Simulation summary

Fe3Sn2S2 (R-3m) by r2SCAN + SOC => total spin magnetisation (μ₀M_spin) 0.71 T